Zn₂Ta₃NbN₈ (space group R3̄m, #166) was studied in mBEEF, where its electron effective mass m* equals 0.20 m_0.
Within OFR2, CsNa₂CuS₂ (space group I4/mmm, #139) is found to have an electron effective mass m* of 0.36 m_0.